| Compound | Space group | System | Method | Remark | Lowest q = 0 optical phonon frequency ν_opt (minus sign if imaginary) [cm^-1] |
|---|---|---|---|---|---|
| tetragonal Ag2CuIn | P4/mmm, #123 | - | MACE-MPA-0 (machine-learned potential) | - | 76.70 |
| Y3Ni4As4 | Immm | - | PET-OMat-S (machine-learned potential) | - | 48.12 |
| SiNbO4 | I-4m2 | - | SevenNet-l3i5 (machine-learned potential) | - | -113.7 |
| tetragonal TiPt2Al | P4/mmm, #123 | -3% biaxial strain in the (001) plane | rev-vdW-DF2 | - | 76.19 |
| V2SiGe | Pmmm | - | PET-OMAD-S (machine-learned potential) | - | -79.77 |
| orthorhombic WRu2Pt | Amm2, #38 | - | PET-MAD-S 1.6 (machine-learned potential) | - | 101.2 |
| orthorhombic WCrPt2 | Cmmm, #65 | - | SevenNet-l3i5 (machine-learned potential) | not the ground state | 47.05 |
| rhombohedral ordered Hg0.5Zn0.5S | R3m, #160 | - | Stillinger-Weber (force field) | - | 74.82 |
| rhombohedral Gd2Rh3Al | R-3m, #166 | - | r2SCAN meta-GGA | - | 77.40 |
| TiCuFeAl | F-43m | - | r2SCAN meta-GGA | - | 181.1 |
| tetragonal GeSnSTe | P4/mmm, #123 | - | PET-MAD-S 1.6 (machine-learned potential) | - | -172.5 |
| CsHg2P | I41/amd | - | MACE-MPA-0 (machine-learned potential) | doubtful: it relaxed to a cell whose proportions differ from the given one's by over 8% | -129.0 |
| Li2SnO3 | Cmc21 | - | rigid-ion Morse (force field) | doubtful: it relaxed to a cell whose proportions differ from the given one's by over 8% | 46.50 |
| L21 UNi2In | - | - | BEEF-vdW | - | 51.39 |
| tetragonal Ag5Cu3 | P4/mmm, #123 | - | EAM (force field) | - | 50.54 |
| TaNbC2 | P-6m2 | - | PET-OMAD-S (machine-learned potential) | - | 148.7 |